Computed values

According to LDA, the neutral silicon self-interstitial (Si_i) in trigonal Hf3Co2NiSi3 (P3m1) (supercell size: 36 atoms) has a density of states within about 0.4 eV of the Fermi level of 0.550 states/eV per atom.
At the PBEsol level, tetragonal Ti8Si(100) (I4/mmm) (t_film = 4.3 Å) shows a surface energy of 2.2 J/m2.
At the r2SCAN level, tetragonal MnPdGa2(110) (P4/mmm) (t_film = 3.9 Å) shows a density of states within about 0.2 eV of the Fermi level of 0.486 states/eV per atom, a spin polarisation near the Fermi level of -26.56 % and a largest spin moment on one atom of 3.730 μB.
According to revTPSS, manganese at the rhodium position (Mn_Rh) in rhombohedral KRhSe2 (R3m) (doped with 25% manganese) has a net spin moment of the cell of 4 μB and a largest spin moment on one atom of 3.913 μB.
At the r2SCAN level, Ti2Co3Sn2 (R3m) (remark: doubtful: the cells may be in different spin or electronic states, so their differences needn't come from the stated change) shows a density of states within about 0.4 eV of the Fermi level of 0.411 states/eV per atom, a spin polarisation near the Fermi level of 51.42 % and a largest spin moment on one atom of 1.217 μB.
At the r2SCAN level, Ta4GaTeSe3S4 (R3m) shows a formation energy of -1.0 eV/atom.
At the r2SCAN+SOC level, a neutral platinum vacancy (V_Pt) (site 1 of 5) in monoclinic Pt5Ag7 (Pm) (36-atom cell, Ag-rich growth conditions) (remark: doubtful: it includes the strain energy of another functional's geometry) shows a formation energy of 1.4 eV.
At the HSE06 level, monoclinic Sc2Mn2Ga2C(100) (C2/m) (t_film = 8.7 Å) (remark: doubtful) shows a work function of 4.0 eV.
At the HSE06 level, a neutral P vacancy (next to 4 Ga) in In2Ga3P3S3 (Pm) (33-atom cell) shows a calculated gap between filled and empty levels of 0.000 eV.
According to LDA, P substituting for S (site 1 of 2) in In8TeS2Se5 (P3m1) (1 in 6) (remark: doubtful) has a net spin moment of the cell of 0.122 μB and a largest spin moment on one atom of 0.055 μB.
At the HSE06 level, trigonal HgGeS(11-20) (P3m1) (t_film = 5.3 Å) (remark: doubtful: it includes the strain energy of another functional's geometry) shows a surface energy of 0.2 J/m2.
According to r2SCAN, monoclinic In2Ga3As3Sb2(010) (Cm) (t_film = 6.4 Å) has a mean distance to the nearest neighbour of 2.529 Å, a distance between the film's outermost nuclei of 5.075 Å and a shortest distance between two atoms of 2.426 Å.
According to HSE06, monoclinic Zr2CoGa (P21/m) (remark: doubtful: it includes the strain energy of another functional's geometry) has a formation energy of -0.3 eV/atom.
At the HSE06 level, the (001) surface of Rh6Zn5B (Immm) (6.1 Å film) (remark: doubtful: it includes the strain energy of another functional's geometry) shows a surface energy of 1.7 J/m2.
At the evGW0@r2SCAN level, zinc at the gallium position (Zn_Ga) in monoclinic H3GaNF3 (C2) (1 out of 6) shows a calculated widest gap near the Fermi level of 5.321 eV and a calculated gap between filled and empty levels of 4.061 eV.
At the r2SCAN+D3(BJ)-ATM level, tetragonal Mg5Zn4(100) (I4/mmm) (t_film = 8.7 Å) shows a surface energy of 0.9 J/m2.
At the v2-sregTM level, Tl substituting for Al in MgV4AlC2 (P-6m2) (1 in 4) shows a density of states within about 0.4 eV of the Fermi level of 0.636 states/eV per atom.
According to PBEsol, a neutral hafnium vacancy (V_Hf) (16-fold site) in monoclinic Hf3Pd2Al7 (C2/m) (supercell size: 36 atoms) (remark: doubtful: it relaxed to a cell whose proportions differ from the given one's by over 8%) has a density of states within about 0.4 eV of the Fermi level of 0.331 states/eV per atom.
At the PBEsol level, the (100) surface of Cs2IrFCl5 (I4mm) (14.2 Å film) shows a surface energy of 0.1 J/m2.
At the PBEsol level, tetragonal Cs3Au2Br(110) (P4/mmm) (t_film = 8.9 Å) shows an electron affinity of 2.1 eV.
According to HSE06, the (110) surface of Hf2ZrN (Pnna) (9.4 Å film) has a density of states within about 0.2 eV of the Fermi level of 0.554 states/eV per atom.
At the HSE06 level, tetragonal HfPt7 (I4/mmm) (remark: doubtful: it includes the strain energy of another functional's geometry) shows a formation energy of -0.7 eV/atom.
At the r2SCAN level, orthorhombic InGaTeS (Ima2) shows a volume of 28 Å³/atom.
According to PET-OMAD-S (machine-learned potential), barium at the strontium position (Ba_Sr) in tetragonal ordered Sr2Sb0.5As0.5 (P4/mmm) (1 out of 16) has a substitution energy of 0.1 eV.
According to PBEsol, cobalt at the copper position (Co_Cu) in tetragonal CuInSiTe4 (I-4) (1 out of 5) has a net spin moment of the cell of 2 μB and a largest spin moment on one atom of 1.493 μB.
At the r2SCAN+SOC level, a neutral nitrogen vacancy (V_N) in cubic Hf6Al2N (Fm-3m) (supercell size: 36 atoms) shows a density of states within about 0.4 eV of the Fermi level of 0.716 states/eV per atom.
According to SOGGA, tetragonal TiRh2Al3(110) (P4/mmm) (t_film = 6.2 Å) has a density of states within about 0.2 eV of the Fermi level of 0.805 states/eV per atom.
At the vdW-DF3-opt2 level, a film with its surfaces parallel to the (100) planes of YAuCuSi2 (thickness ~10 Å, Ag replacing the outermost Au atoms) shows a density of states within about 0.2 eV of the Fermi level of 0.388 states/eV per atom.
According to GFN1-xTB (tight binding), trigonal ZrSnPt3Se10 (P3m1) has a density of states within about 0.4 eV of the Fermi level of 0.443 states/eV per atom.
According to r2SCAN, orthorhombic ordered Rb0.5Li0.5Br(100) (Immm) (t_film = 10.7 Å) has an ionization potential of 6.2 eV.
According to r2SCAN, the (110) surface of La2AsTe (P4/mmm) (6.3 Å film) has a work function of 2.9 eV.
At the HSE06 level, orthorhombic TlFeBr3(010) (Pnma) (t_film = 7.6 Å) shows a largest spin moment on one atom of 3.571 μB.